First-principles data

Formula	Space group	System	Functional	Result
tetragonal LaCdAsO	P4/nmm	-	phonons at Γ and the response to a field (r²SCAN)	ε$_{s}$ (AMSET input) 27.1; ħω_po 32 meV
Cu2Mn3O8	C2/m	-	r2SCAN meta-GGA	elastic shear modulus 76 GPa; Young's modulus (Y) 196 GPa
PbSnTeO6	P-31c	-	r2SCAN meta-GGA	D$_{calc}$ 6.86 g/cm3; formation energy with respect to competing phases -13 meV per atom; cohesive energy E$_{c}$ 4.25 eV/atom
monoclinic HgGa$_{4}$P$_{4}$Se	Cm	-	HSE06 hybrid DFT	enthalpy of formation -0.46 eV/atom
Y6CN2	C2/m	-	linear response in r²SCAN	electron-phonon coupling constant λ 0.31
hexagonal CsSrLaF$_{6}$	P-6	-	PBE0	computed E$_{g}$ (direct) 9.64 eV; D$_{calc}$ 5.21 g/cm3
tetragonal Al$_{2}$GeTe	I-42d	-	QSGW with the vertex	QP energy gap at the vertex-corrected QSGW level 1.90 eV; minimum direct band gap from QSGW with vertex corrections 1.90 eV
monoclinic Na$_{2}$FeAlSi$_{4}$O$_{12}$	C2	-	r²SCAN+U	D$_{calc}$ 3.46 g/cm3; formation energy with respect to competing phases 1 meV per atom
Ag2HgSnSe2S2	C2	-	r2SCAN meta-GGA	K$_{0}$ 50 GPa
Pb2CoWO6	C2/m	-	r²SCAN+U	elastic shear modulus 44 GPa; Young's modulus (Y) 121 GPa
Pt2Ge3	P-4c2	-	r2SCAN meta-GGA	enthalpy of formation -0.07 eV/atom
orthorhombic Co$_{2}$NiGe$_{2}$	Pmma	(112) facet	r2SCAN meta-GGA	surface energy σ 1.88 J m-2